DFT results

[ωB97M-V//ωB97X-D3(BJ)] the gas-phase dissociative electron attachment e⁻ + OsO2F → OsOF⁻ + O (remark: not checked against measurements): thermodynamic energy threshold E_thr at 0 K = 3.17 eV
[transition-state theory on rev-vdW-DF2//r2SCAN+rVV10] amorphous Ta₂O₅ with 4.7 OH/nm², reaction [C5H7O2]* + HfCl4 → Cl* + [C5H7O2]HfCl3* at a full inhibitor layer of acetylacetone (enol) (bound by Hacac + OH* → C5H7O2* + H2O; 3.1 per nm²), 1.27 nm² cell, gas at 10 Pa (remark: not checked against measurements; from a constrained structure, not a true saddle; one patch of a glass that a learned potential made; the slab has a lower form; the top may be a constrained point on the way into the layer; with estimated vibrations): log10(k/s⁻¹) from the adsorbed state at 250 °C = 0.9
[r2SCAN+rVV10] a single Cu adatom on bare NiAl(110): shortest interatomic distance to Ni at the equilibrium adsorption site (lowest in energy) = 2.33 Å, zad − z_top(clean) at the lowest-energy site = 1.57 Å, QTAIM (Bader) charge at the minimum-energy site = -0.35 e, absolute Hirshfeld spin moment of the adatom at its most stable site = 0.00 μB
[r2SCAN on HSE06 geometries] monoclinic HfO₂ in P2₁/c, monoclinic, vacancy on the O sublattice adjacent to a vacancy on the O sublattice, charge -1, spin 1/2, on the O site with 4 Hf at a mean 2.20 Å and the O site with 4 Hf at a mean 2.20 Å, about Ci symmetry, nucleus: Hf with 6 O at 2.05 to 2.26 Å, 3.42 Å from the atom with the most spin, mean of 2 alike: net unpaired spin inside the atomic Voronoi polyhedron = 0.017 electrons
[PBE0-D3(BJ)//ωB97X-D3(BJ)] dissociative electron ionisation of isolated CF₃CH₂OCF₂CHF₂ (products: CHF₂CF₂O, rearranged CF₃CH₂⁺, 2 e⁻), parent molecule: 1,1,2,2-tetrafluoroethyl 2,2,2-trifluoroethyl ether: thermodynamic energy threshold E_thr at 0 K = 12.65 eV
[LC-ωPBE-D3(BJ)/SMD//B3LYP-D4] formation of SiF₂Cl(SiH₃) and SiH₃Cl from Cl₂ and SiF₂(SiH₃)₂ in aqueous solution, undissociated molecules at 1 mol/L in pure water, no explicit solvent (remark: checked against only a few measurements): ΔG of reaction (25 °C) = -382.2 kJ/mol
[binary-encounter-Bethe (BEB) theory on Hartree-Fock orbitals with an ωB97M-V threshold] gaseous SnF(OH)2, name: fluorodihydroxotin (remark: not checked against measurements): total EI cross section (10 eV) = 0.0218 Å², total EI cross section (12 eV) = 0.168 Å², total EI cross section (15 eV) = 0.500 Å², total EI cross section (20 eV) = 1.79 Å², total EI cross section (30 eV) = 4.20 Å², total EI cross section (50 eV) = 6.47 Å²
[RPBE on rescaled PBEsol geometries] Ta in Im3̄m, cubic, (6 5 1̄) surface plane, unreconstructed, vicinal to (110) (remark: not checked against measurements): γ_surf = 2.4 J m-2
[r²SCAN] adsorbate-free Si₀.₅Ge₀.₅(100) with p(2×2) dimer buckling, one impact of a neutral 25 eV Ar atom, incident along the normal, aimed at a point 0.1 Å from the highest atom, which is Ge, on a line that passes 0.09 Å from Ge at the top and 1.84 Å from Ge 1.7 Å below the top, slab at 0 K (remark: not checked against measurements; a longer run might end differently; one trajectory, not a mean): energy of the relaxed post-impact slab and all outgoing species at rest, relative to the initial slab plus the isolated projectile = 3.14 eV
[r²SCAN] YAl3N4 in Cm, interstitial B, an ordered alloy (remark: the guest may have taken a host atom's site): nearest-neighbour B–N distance, charge state +3 = 1.59 Å
[transition-state theory on rev-vdW-DF2//r2SCAN+rVV10] amorphous SiO2 with 4.1 OH per nm², reaction O-H* + O-Si(nPr)Cl2* → (O)2Si(nPr)Cl* + HCl (later ligand exchange; following O-H* + Si(nPr)Cl3 → O-Si(nPr)Cl2* + HCl; the grafted Si is bonded to one O of the surface), 1.45 nm² cell (remark: r2SCAN+rVV10 missed its lab check on barriers; a higher saddle may lie on the way; one patch of a glass that a learned potential made): log10[k(100 °C)/s⁻¹] = -3.8, log10[k(200 °C)/s⁻¹] = -0.6, log10[k(300 °C)/s⁻¹] = 1.5, log10[k(400 °C)/s⁻¹] = 3.0
[r2SCAN+rVV10] Y_Al substitutional defect at the 180° DW on (101̄0) in wz-AlN, the zigzag inversion boundary IDB*, at +4% biaxial strain across the polar axis, charge 0, one defect per 94 Å² of wall (remark: not checked against measurements): binding energy between defect and domain wall, Eb > 0 for attraction = 0.195 eV, defect energy offset between the two domains, magnitude = 0.000 eV
[r2SCAN+rVV10] SiCl₄/Si(100)-(2×1)-H (one H bonded to each dimer atom), coverage 0.85 per nm², intact: energy cost of deforming the surface to its adsorbed geometry = 0.01 eV, deformation energy of the adsorbate = 0.00 eV, interaction energy between the deformed adsorbate and the deformed surface = -0.31 eV, non-local van der Waals contribution to the adsorption energy = -0.27 eV, change in zero-point energy upon adsorption = 0.01 eV, largest harmonic wavenumber of the adsorbed species = 610 cm⁻¹
[r2SCAN+rVV10] β-phase Si₃N₄(0001) with 6.0 OH and 6.0 NH per square nanometre and NH₂ adsorbed on it, coverage 0.67 per nm², intact (remark: the surface is metastable, as it has a lower form): min. d(H···N), H-bond with surface O-H as the donor = 1.74 Å, largest N-H bond length change, adsorbed minus free molecule = -0.003 Å
[harmonic transition-state theory on RPBE//rev-vdW-DF2] reaction MoH2(EtCp)2* → MoH2(cyclo[C(CH2CH2)CHCHCHCH])(EtCp)* + H* on Mo(110) (remark: it probably has a faster way to split): log10(k1/s⁻¹), forward step, T = 200 °C = 3.0, log10(k1/s⁻¹), forward step, T = 300 °C = 4.6, log10(k1/s⁻¹), forward step, T = 400 °C = 5.8, 300 °C reverse rate constant per site at unit coverages, log10(k/s⁻¹) = 3.0, log10 of the reactive sticking coefficient at 300 °C = 0.0
[RPBE ΔSCF on r2SCAN+rVV10 geometries] TiN(111) with a mixed O/OH termination (O:OH = 2:1) filling all sites of the next N layer, Cl atom (bonded to Ti of the surface) of reacted ClF3 (split into Cl (on Ti), 2 × F (on Ti) and HF (with H from the slab, with no bond to the surface)), coverage 1.08 per nm² (remark: not checked against measurements; an idealized termination; other products may be lower): ΔEB(Cl 2p3/2) relative to Cl bound to 3 F in ClF₃(g), with the adsorbate-free work function φ added to the Fermi-referenced EB = -11.32 eV